Task: estimate the r²SCAN+rVV10 result for Ba₃Mg₂As₄ in C2/m, #12 (at 600 K).
Answer: lattice thermal conductivity 1.1 W/(m K), isotopically pure lattice thermal conductivity 1.1 W/(m K), lattice thermal conductivity in 100 nm grains 0.94 W/(m K), lattice thermal diffusivity 0.82 mm²/s, isochoric heat capacity 1.40 MJ/(m³ K) and heat capacity weighted anharmonic linewidth percent of frequency 3.4